PBEsol run on CrB, (001) film, ~7 Å thick, outermost Cr replaced by W (remark: doubtful) finished: calculated bandgap energy = 0.00 eV
PBE+D3(BJ) run on ZrSrTe6 [Amm2] finished: calculated bandgap energy = 0.00 eV